formula & method & remark & result \\
\hline
largely disordered AlY on amorphous ZrO2 with 2 O/nm² between them & r2SCAN meta-GGA & a learned potential made the glass & work function of the parted electrode 3.139 eV; unrelaxed work of separation 3.897 J/m² \\
crystalline Ru on amorphous HfSiO4 & r2SCAN meta-GGA & a learned potential made the glass & work function of the parted electrode 4.978 eV; unrelaxed work of separation 0.949 J/m² \\
HfO2–CdTc interface & r2SCAN meta-GGA & a learned potential made the glass & work function of the parted electrode 3.913 eV; unrelaxed work of separation 0.732 J/m² \\
HfO2–crystalline Nb3WC4 interface, with 4.5 interfacial O atoms per nm² & r2SCAN meta-GGA & a learned potential made the glass & work function of the parted electrode 5.371 eV \\
largely disordered LaW on amorphous Al2O3 with 7 O/nm² between them & r2SCAN meta-GGA & a learned potential made the glass & work function of the parted electrode 2.635 eV \\
HfO2–Ru3W interface & r2SCAN meta-GGA & a learned potential made the glass & work function of the parted electrode 4.436 eV; unrelaxed work of separation 2.165 J/m² \\
ZrO2–crystalline NbTaC2 interface & r2SCAN meta-GGA & a learned potential made the glass & work function of the parted electrode 3.568 eV; unrelaxed work of separation 2.068 J/m² \\
HfO2–Ga3Al interface & r2SCAN meta-GGA & a learned potential made the glass & work function of the parted electrode 4.171 eV; unrelaxed work of separation 1.572 J/m² \\
HfSiO4–crystalline Re3Os interface & r2SCAN meta-GGA & a learned potential made the glass & work function of the parted electrode 5.041 eV; unrelaxed work of separation 1.199 J/m² \\
HfO2–crystalline Nb3Be interface & r2SCAN meta-GGA & a learned potential made the glass & work function of the parted electrode 4.064 eV; unrelaxed work of separation 3.345 J/m² \\
largely disordered BaMg on amorphous HfO2 with 4.5 O/nm² between them & r2SCAN meta-GGA & a learned potential made the glass & work function of the parted electrode 2.795 eV \\
HfO2–crystalline Ti3Ir interface, with 7 interfacial O atoms per nm² & r2SCAN meta-GGA & a learned potential made the glass & work function of the parted electrode 4.135 eV; unrelaxed work of separation 4.410 J/m² \\